We ran HSE06-D3(BJ)//r²SCAN+rVV10 on tricarbonyl(trimethylenemethane)ruthenium adsorbed on a full inhibitor layer of butyltrihydroxysilane (bound by Si(nBu)(OH)3 → SiC4H11O3* + H*; 2.8 per nm²) on SiOCH model surface of methylated a-SiO₂ (2.8 Si-CH₃/nm², 1.4 OH/nm²) (A = 1.45 nm² per cell) (remark: not checked against measurements; one patch of a glass that a learned potential made; the slab may have a lower form) and found that its molecular adsorption energy (negative if bound) is -0.59 eV.